DFT results

surface reaction BCl_ads + H_ads → HCl_ads + B_ads on Cu(111); rev-vdW-DF2 (remark: not checked against measurements); reaction energy for separately adsorbed reactants and products: 2.17 eV
Si0.5Ge0.5(100)-(2×1), with one H on each dimer atom, etch step H(g) → H (on its neighbour Si), with the surface's Si-Si parted (the first reaction of H• near the Ge-Si dimer bond of (*Ge)2(*SiH)GeH), 1.22 nm² cell; HSE06-D3(BJ)//r2SCAN+rVV10 with a CCSD(T) cluster correction (remark: not checked against measurements; one random arrangement of the alloy); reaction energy from the separated reactants to the product: -0.95 eV
elementary step CH₂CHCH₂* + O* → CH₂CCH₂* + OH* on Ru(0001); optB88-vdW//rev-vdW-DF2 (remark: not checked against measurements); reaction energy for separately adsorbed reactants and products: 0.58 eV
non-crystalline HfO₂ with 6.7 surface OH groups per square nanometer, reaction O-H* + Ru(EtCp)2 → O-Ru(EtCp)* + EtCpH (Ru(EtCp)2 = bis(ethylcyclopentadienyl)ruthenium) at a full inhibitor layer of butanethiol (bound by BuSH + OH* → C4H9S* + H2O; 3.3 per nm²), less one molecule per cell,, 1.19 nm² supercell; rev-vdW-DF2//r2SCAN+rVV10 (remark: not checked against measurements; one patch of a glass that a learned potential made); ΔEr for forming the adsorbed products from the non-interacting reactants: 0.35 eV; E(separated products) − E(separated reactants): 2.02 eV
Ir–ligand bond scission on Al/Ir-terminated IrAl(110) (Ir(cyclo[CH₂CH₂CHCHCH₂CHCHCH])* → Ir* + cyclo[CH₂CH₂CHCHCH₂CHCHCH]*); r2SCAN+rVV10//rev-vdW-DF2 (remark: this method puts whole depositions too far uphill); reaction energy for separately adsorbed reactants and products: 1.11 eV
a-Si₃N₄ with an areal density of 4.3 per nm² for NH₂ and 4.3 per nm² for NH, reaction [C2H3O2]* + Hf(NO3)4 → NO3* + [C2H3O2]Hf(NO3)3 at a full inhibitor layer of acetic acid (bound by AcOH + NH2* → C2H3O2* + NH3; 4.3 per nm²), less one molecule per cell,, 1.16 nm² supercell; ωB97M-V//r2SCAN+rVV10 (remark: not checked against measurements; its edge-sharing tetrahedra may be unusually reactive; one patch of a glass that a learned potential made; the slab has a lower form); ΔEr for forming the adsorbed products from the non-interacting reactants: -0.82 eV; E(separated products) − E(separated reactants): 0.03 eV
methyl-terminated amorphous SiO₂ with residual OH (2.8 Si-CH₃ and 1.4 OH per nm²), a model of SiOCH, reaction [C8H18O3P]* + Ru(tmm)(CO)3 → [C8H18O3P]Ru(tmm)(CO)2* + CO (Ru(tmm)(CO)3 = tricarbonyl(trimethylenemethane)ruthenium) at a full inhibitor layer of octylphosphonic acid (bound by OctPO3H2 + OH* → PC8H18O3* + H2O; 0.7 per nm²), 1.45 nm² supercell; rev-vdW-DF2//r2SCAN+rVV10 (remark: not checked against measurements; one patch of a glass that a learned potential made; the slab may have a lower form); ΔEr for forming the adsorbed products from the non-interacting reactants: 1.05 eV
Al(111) at a terrace loading of 0.9 H/nm², etch step *Al + *H → AlH(g) (the Al is an adatom, and takes H from the terrace), 1.10 nm² surface cell; RPBE//r2SCAN+rVV10 (remark: not checked against measurements); ΔE_rxn (to separated products): 1.27 eV; reaction energy to the adsorbed products, before desorption: -0.36 eV; desorption energy of the volatile product: 1.63 eV
bond scission of adsorbed MoO₂F that gives MoOF* and O* on molybdenum (110); optB88-vdW//rev-vdW-DF2 (remark: this method puts whole depositions too far uphill); reaction energy for separately adsorbed reactants and products: -0.46 eV
bare W(110) slab, reaction Hf(NMe2)4 → C8H23HfN4* + H* (by C-H scission; Hf(NMe2)4 = tetrakis(dimethylamido)hafnium) at a full inhibitor layer of trimethoxy(phenyl)silane (bound by SiPh(OMe)3 → SiC9H13O3* + ½ H2; 1.3 per nm²), 1.48 nm² supercell; r2SCAN+rVV10 (remark: not checked against measurements; other bonds change too); ΔEr for forming the adsorbed products from the non-interacting reactants: -1.82 eV
SiClF* -> SiF* + Cl* on IrSi(011) with Si termination, in the b < a < c setting; rev-vdW-DF2 (remark: not checked against measurements); reaction energy for separately adsorbed reactants and products: 0.04 eV
non-crystalline Al₂O₃ with 7.2 surface OH groups per square nanometer, reaction O-H* + benzaldehyde → O-(benzaldehyde·H)*, 1.11 nm² supercell; rev-vdW-DF2//r2SCAN+rVV10 (remark: not checked against measurements; one patch of a glass that a learned potential made; other bonds change too; the path is probably at a poor site; the slab has a lower form); reaction energy from the separated reactants to the adsorbed products, with the surface annealed: -0.79 eV
step Ti(N(CH₃)₂)* → Ti* + N(CH₃)₂* on the N/Ti-terminated TiN(100) surface; rev-vdW-DF2 (remark: this method puts whole depositions too far uphill); reaction energy for separately adsorbed reactants and products: 1.16 eV
reaction Ru(chd)(CO)2* → Ru(chd)(CO)* + CO* on Ru/Si-terminated CsCl-type RuSi(110), chd: 1,3-cyclohexadiene; optB88-vdW//rev-vdW-DF2 (remark: this method puts whole depositions too far uphill); reaction energy for separately adsorbed reactants and products: -0.36 eV
the reaction CH2NH* → CH2N* + H* on Ir(111); optB88-vdW//rev-vdW-DF2 (remark: not checked against measurements); reaction energy for separately adsorbed reactants and products: 0.04 eV
dissociation of adsorbed CH₃CCHCCH into adsorbed CH₂CCHCCH and H on the Al/Co-terminated CoAl(110) surface; RPBE//rev-vdW-DF2 (remark: not checked against measurements); reaction energy for separately adsorbed reactants and products: -0.15 eV
loss of fluorine from Al(CH₃CH(CH₂)CH₃)3F* to form Al(CH₃CH(CH₂)CH₃)3* and F* on aluminum-terminated Al₃Ta(110); r2SCAN+rVV10//rev-vdW-DF2 (remark: this method puts whole depositions too far uphill); reaction energy for separately adsorbed reactants and products: 0.58 eV
otherwise clean Si(001)-2×1, strained by −1.5% in its plane, reaction SiH2* → SiH* + H* (decomposition of an adsorbed fragment; the group's H moves to a surface Si atom that is two bonds from its site) bridging the two atoms of one dimer (Si and Si), 2.29 nm² cell; RPBE//r2SCAN+rVV10 (remark: not checked against measurements; the path was followed in a higher electronic state); energy change of the reaction: 0.23 eV
CH₄* → CH₃* + H* on the Al-terminated Al₃Ti(110) surface; RPBE//rev-vdW-DF2 (remark: not checked against measurements); reaction energy for separately adsorbed reactants and products: 0.73 eV
*SiFI → *SiF + *I on t-MoSi₂(112) (tetragonal phase, Si-terminated); RPBE//rev-vdW-DF2 (remark: not checked against measurements; the surface itself rearranges); reaction energy for separately adsorbed reactants and products: -0.32 eV
CNH₂* → NH₂* + C* on the Si-terminated C49-TiSi₂(021) surface (a < c < b); RPBE//rev-vdW-DF2 (remark: not checked against measurements); reaction energy for separately adsorbed reactants and products: -1.43 eV
clean ZrN(100) surface, etch step HCl(g) → Cl (on 1 Zr) + H (on 1 N) (HCl splitting its H-Cl bond, starting over Zr and N), 1.36 nm² surface cell; RPBE//r2SCAN+rVV10 (remark: not checked against measurements); reaction energy from the separated reactants to the product: -1.29 eV
amorphous InGaZnO4 with 6.9 OH per nm², reaction O-H* + BCl3 → O-BCl2* + HCl (first ligand exchange), 1.16 nm² cell; HSE06-D3(BJ)//r2SCAN+rVV10 (remark: not checked against measurements; one patch of a glass that a learned potential made); energy of the separated products relative to the separated reactants for the best site identified: -1.35 eV
hydroxylated monoclinic ZrO₂(1̄11) facet bearing 4.5 bridging OH groups per square nanometer, reaction [C6H6N]* + Ru(tmm)(CO)3 → [C6H6N]Ru(tmm)(CO)2* + CO (Ru(tmm)(CO)3 = tricarbonyl(trimethylenemethane)ruthenium) at a full inhibitor layer of aniline (bound by aniline + OH* → C6H6N* + H2O; 2.3 per nm²), 1.33 nm² supercell; ωB97M-V//r2SCAN+rVV10 (remark: not checked against measurements; the separated products may be too high); E(separated products) − E(separated reactants): 0.54 eV